DFT results

Compound, Symmetry, System, Theory, Formation energy from the elements [eV/atom]
orthorhombic BCo4Lu, "Cmmm, no. 65", NM calculation, r²SCAN, -0.10
orthorhombic NpSSe, "Cmcm, no. 63", -, r²SCAN, -1.82
K2SiN2, Ibam, no spin, r²SCAN+rVV10, -0.76
trigonal As2MnZn2, "P-3m1, no. 164", -, r²SCAN+rVV10, -0.24
monoclinic Au2Br6RbTl, "Cm, no. 8", NM calculation, r²SCAN+rVV10, -0.73
monoclinic FeMgO2, "C2/c, no. 15", -, r²SCAN+U, -2.23
monoclinic AgCoLa2O6, "P2_1/c, no. 14", -, PBE, -2.00
tetragonal Au5EuKSi3, "P4mm, no. 99", -, r²SCAN, -0.40
rhombohedral BaCo2O8P2, "R-3, no. 148", -, r²SCAN, -2.33
CaNiGe, Pnma, -, r²SCAN, -0.57
Re2Rh2IrAl4, I4/mmm, no spin, r²SCAN, -0.85
TiMnP, P-62m, -, PBE, -1.04